Calculated properties

[PET-OMat-S (machine-learned potential)] Ga2SSe2 (Imm2) (remark: without LO-TO splitting): highest optical phonon frequency at Γ = 366 cm-1
[SevenNet-l3i5 (machine-learned potential)] LuCoH6 (R-3m): stiffness matrix element C44 = 19.51 GPa, Poisson's ratio from the Hill-averaged bulk and shear moduli = 0.371, polycrystalline longitudinal sound velocity = 4.701 km/s, speed of sound (shear waves, polycrystal) = 2.131 km/s, Debye characteristic temperature from elastic data = 373.2 K